DFT results

compound & symmetry & system & functional & surface formation energy [J/m^2] \\
\hline
Hf$_2$Ni$_3$Si$_4$ & Cmce & (111) surface plane, non-spin-polarized & r2SCAN & 2.0 \\